Calculated properties

3C-carborundum (F4̄3m), point defect Ni(C), charge +2, Ni relaxed off the site, like an interstitial beside a vacancy, no free-carrier scattering, 1e20 defects/cm³ / PBEsol (partly with r2SCAN force constants) + T-matrix and Boltzmann transport (remark: the same calculation in r2SCAN missed its lab check on dopants that give free carriers; the defect's scattering is probably a little low; may not be converged in the phonon mesh; from a small supercell, whose images affect the defect strongly) / lattice thermal conductivity at 200 K 212 W/(m K) / lattice thermal conductivity at 400 K 127 W/(m K) / lattice thermal conductivity at 600 K 94.3 W/(m K)